Task: estimate the r2SCAN on HSE06 geometries result for a Ca_Al-Ga_Al pair in wurtzite AlN (P6_3mc, No. 186) (charge 0, spin 1/2, about C1 symmetry, nucleus: N with 4 Al at 1.86 to 1.91 Å, 2.79 Å from the atom with the most spin) (remark: in a test radical the isotropic part was over 25% off the all-electron value).
Answer: isotropic ¹⁴N hyperfine coupling a 4.56 MHz and axial ¹⁴N hyperfine coupling b (A∥ = a + 2b) 3.38 MHz

Task: estimate the HSE06 result for a Mg_B-N_B pair in hexagonal BN (at the measured lattice, charge 0, spin 1/2, about C1 symmetry, nucleus: N with 3 N at 1.31 to 1.41 Å, part of the defect and with the most spin).
Answer: isotropic ¹⁴N hyperfine coupling a 45.5 MHz, axial ¹⁴N hyperfine coupling b (A∥ = a + 2b) 29.6 MHz, quadrupole coupling eQVzz/h of ¹⁴N -5.57 MHz, field-gradient asymmetry η 0.28, net spin on the atom (in its Voronoi cell) 0.433 electrons and net s spin on the atom (in its PAW sphere) 0.021 electrons